DFT results

Mg2ScTaO6 (Pmm2) was studied in MACE-MPA-0 (machine-learned potential), where its minimum optical phonon frequency ω_min at the Γ point (imaginary modes negative) equals -169.8 cm-1.